Computed values

According to RPBE//r²SCAN+rVV10, the reaction Cl* + H* → HCl(g) (recombinative desorption) at two neighbouring atoms of a step's edge (Si-Cl and Ge-H) on otherwise H-saturated Si(001)(2×1) containing SB steps without rebonding (4.73 nm² cell) (remark: r2SCAN+rVV10 missed its lab check on barriers; a spin crossing wasn't calculated; a state with two lone dangling bonds may have a lower, spin-polarized form; its electronic state is in doubt; no saddle was found) has a forward reaction barrier, E_a,fwd of 2.23 eV. At the r²SCAN level, an O atom (neighbours Ga at 1.79 Å (which has 3 O), In at 2.12 Å (5 O), In at 2.22 Å (7 O); 2.72 Å from the defect) at an O vacancy (charge +1; the missing O was bonded to 2 Ga; nearest metals Ga at 1.7 Å, Ga at 1.9 Å, Ga at 2.6 Å, In at 3.3 Å and In at 3.6 Å) in amorphous InGaO_x (In/Ga = 1/2) (remark: a learned potential made the glass; this form is never the stable one in HSE06) shows a spin-up minus spin-down s-electron count in the atomic PAW sphere of 0.005 electrons and an atomic p spin population (PAW sphere) of 0.075 electrons. At the PBEsol + Boltzmann transport with a constant relaxation time level, LaRh3Si2 (Imma) (r2SCAN structure, axes c < a < b) (remark: the same calculation in r2SCAN missed its lab check on Hall coefficients for a constant mean free path; so anisotropic that a polycrystal's value can lie far from the mean) shows an ordinary low-field Hall coefficient R_H for B ∥ a at 295 K (negative for electrons) of 8.27 ×10⁻¹⁰ m³/C, an ordinary R_H at 295 K (H ∥ b, low-field limit, negative if electron-like) of 22.6 ×10⁻¹⁰ m³/C, a low-field ordinary Hall coefficient R_H at 295 K for B ∥ c of 22.1 ×10⁻¹⁰ m³/C and a direction-averaged initial slope dρ_H/dB of the ordinary Hall resistivity at 295 K (negative if electron-like) of 17.7 ×10⁻¹⁰ m³/C. According to PBE0-D3(BJ), the gas-phase reaction Cu(hfac)(SMe2) → Cu(hfac) + Me2S (hfac: hexafluoroacetylacetonato) has a Cu-S bond distance to the departing ligand in the reactant complex of 2.129 Å, a total Mayer-Wiberg bond order to the leaving ligand of 0.43, a relaxed force constant (1/compliance constant) of the scissile bond of 144 N/m, a total Bader charge of the departing ligand in the reactant complex of 0.15 e and a ΔE_elec for dissociation into unrelaxed fragments of 168 kJ mol⁻¹. According to rev-vdW-DF2, W/1H-TaS₂ free-standing monolayer with one S2 double vacancy, both S atoms of a column removed (one W atom) (at the transition state for passing through) has a sheet deformation energy of 2.88 eV. According to RPBE//rev-vdW-DF2, the reaction CH3O* → CH3* + O* on Ni(111) (remark: not checked against measurements) has an energy of reaction with all species adsorbed separately of -0.12 eV. At the r²SCAN ΔSCF level, a Hf atom (bonded to 5 O at 2.00 to 2.28 Å and 1 N at 2.12 Å; bonded to the added N; 2.9 Å into the amorphous HfO2 from the electrode's outer plane) at interstitial N (2.1 Å into the amorphous HfO2 from the electrode's outer plane) in a stack of junction of amorphous HfO₂ and amorphous SiO₂ between TiN(001) slabs with its oxygen content raised by 1.7 atoms per square nanometer (remark: atoms' shifts narrowly missed their lab check; one small model of the interface; includes a wider rearrangement of the stack; without the defect, a final state screened by an electron from the metal, up to 1 eV under the poorly screened one; the frozen core made Hf's shifts 21% too large in test molecules) shows a ΔBE (Hf 4f, same atom, with defect minus without) of -0.19 eV. At the HSE06 level, a F–F defect pair (Fᵢ–Fᵢ) in monoclinic IGZO (P2/m) (Ga and Zn ordered in rows, charge -1, spin 1/2, about Cs symmetry, nucleus: Ga with 1 F at 1.89 Å and 5 O at 1.91 to 2.11 Å, 1.91 Å from the atom with the most spin, mean of 2 alike) (remark: this charge is never the stable one; the isotropic part lacks core polarization) shows an A_iso(⁶⁹Ga) of -70.6 MHz and an axial hyperfine coupling constant b of ⁶⁹Ga (with A∥ = a + 2b) of -0.30 MHz. According to r²SCAN, a Ti atom (bonded to 1 O at 1.85 Å and 5 N at 2.11 to 2.34 Å; 2.0 Å from the defect's centre; in the electrode's outer plane) at an O vacancy (2.0 Å into the monoclinic ZrO2(010) from the electrode's outer plane) in a stack of monoclinic ZrO₂(010) sandwiched between TiN(001) electrodes with an excess of 5.5 O atoms/nm² (remark: one small model of the interface; includes a wider rearrangement of the stack; atoms move off their sites; the defect has rebonded away from its first site) has a ground-state net Bader charge on the titanium atom of 2.06 e. According to harmonic transition-state theory on r²SCAN+rVV10//rev-vdW-DF2, the reaction C2* → 2 C* on Si-terminated tetragonal MoSi2(112) (remark: the same calculation in rev-vdW-DF2 missed its lab check on barriers; the surface itself rearranges; a much lower path may exist) has a log10 of the forward rate constant in s⁻¹ at 200 °C of -9.0, a log10 of the forward rate constant in s⁻¹ at 300 °C of -5.1, a log10 of the forward rate constant in s⁻¹ at 400 °C of -2.4 and a log10(k_rev/s⁻¹) at 300 °C, per site at unit coverages of -0.2. At the r²SCAN ΔSCF on r²SCAN+rVV10 geometries level, an O atom (bonded to H and O; donating an H bond to O) of intact adsorbed H2O2 on OH-terminated m-HfO₂(-111) (terminal OH: 2.3 nm⁻², bridging OH: 2.3 nm⁻²) (coverage 0.76 per nm²) (remark: its lab check passed, but had no case like this) shows an O 1s initial-state shift vs. the substrate line of 1.85 eV. At the ωB97X-D3(BJ) level, gaseous Nb(NtBu)H⁺ (doublet, cation of: (tert-butylimido)hydridoniobium) shows a Nb–N distance of 1.690 Å, a distance between the central Nb atom and a coordinating H atom of 1.737 Å and a H–Nb–N valence angle of 95 deg.